interstitial F in amorphous In-Ga oxide (In:Ga = 2:1) (at a site where it rests at charge -1 as a fluoride ion, with F bonded to Ga at 2.11 Å, In at 2.16 Å, In at 2.22 Å, Fermi level at the conduction band minimum, against ½F2) was studied in HSE06 (relaxed in HSE06) (remark: a learned potential made the glass; not checked against measurements; one site in one model), where its defect formation energy E^f[X^q] for q = -1 equals -2.58 eV.